{"formula": "Cu6 Ge1 Li11 Na1 Sn5", "sg": "P3m1, trigonal", "xc": "r2SCAN", "bulk modulus [GPa]": 55}
{"formula": "Gd7Cu16FeO32", "sg": "P2", "xc": "r2SCAN+U", "bulk modulus [GPa]": 165}